First-principles data

r²SCAN gives tetragonal BaCu$_6$Si$_2$ [P4/mmm] an interband ε2 (0.5 eV) of 61, an interband ε2 (0.75 eV) of 37, an interband ε2 (1 eV) of 26, an interband ε2 (1.25 eV) of 21, an interband ε2 (1.5 eV) of 20 and an interband ε2 (2 eV) of 13.
r²SCAN gives Sc4Ir3In [P4/mmm] a states at the Fermi level per eV per atom of its element (Sc 3d) of 0.34, a states at the Fermi level per eV per atom of its element (Ir 5d) of 0.47, a states at the Fermi level per eV per atom of its element (In 5s) of 0.059 and a states at the Fermi level per eV per atom of its element (In 5p) of 0.24.
r²SCAN gives CaMo6Se8 [R-3] a field gradient Vzz (Ca) of -3.09 ×10²¹ V/m², a field gradient's asymmetry (Ca) of 0.00, a quadrupole coupling size (Ca) of 3.05 MHz, a highest NQR line (Ca) of 0.653 MHz, a field gradient Vzz (Mo) of -2.98 ×10²¹ V/m² and a field gradient's asymmetry (Mo) of 0.73.
r2SCAN+rVV10 predicts that trigonal CdSeTeZn [P3m1] has an energy above hull of 107 meV/atom, a cohesive energy of 2.62 eV/atom, a density of 5.65 g/cm³ and a formation energy with spin-orbit coupling of -0.561 eV/atom.
r2SCAN+rVV10 shifted to the HSE06 gap predicts that monoclinic Br$_6$CaNp [C2/m] has a refractive index at long wavelengths of 1.88, an electronic permittivity of 3.55, a refractive index at 589 nm of 1.94, a birefringence at long wavelengths of 0.038, a birefringence at 589 nm of 0.044 and a Abbe number of 19.
r²SCAN gives rhombohedral LaRh$_8$Sr$_3$ [R3m] a reflectance (450 nm) of 47 %, a reflectance (550 nm) of 66 %, a reflectance (633 nm) of 71 % and a reflectance (650 nm) of 71 %.
r²SCAN predicts that monoclinic HfNpS$_6$Sr$_2$ [P2$_1$/c] has an energy above hull of 9 meV/atom, a cohesive energy of 5.31 eV/atom, a density of 5.23 g/cm³ and a formation energy with spin-orbit coupling of -2.102 eV/atom.
r²SCAN gives tetragonal AsGa$_2$Ni$_9$ [P4/mmm] a field gradient Vzz (Ga) of -0.11 ×10²¹ V/m², a field gradient's asymmetry (Ga) of 0.00, a quadrupole coupling size (Ga) of 0.470 MHz, a highest NQR line (Ga) of 0.235 MHz, a field gradient Vzz (As) of 2.20 ×10²¹ V/m² and a field gradient's asymmetry (As) of 0.00.